With DFT (PBEsol), we obtain for a slab model of the (11-20) surface of CdGeN2 (cadmium germanium nitride) (~8 Å thick, indexed on the ordered crystal's axes) (remark: doubtful: the gap is so narrow that the bands may be crossed or inverted) a calculated energy gap of 0.1 eV.